First-principles data

RuCoAl2 [No. 123] by PBE (remark: without LO-TO splitting) → highest-frequency Γ mode without LO–TO splitting 376 cm-1
GaAlAs2 [No. 156], at 1.5 GPa by PBE → volume change -2.205 %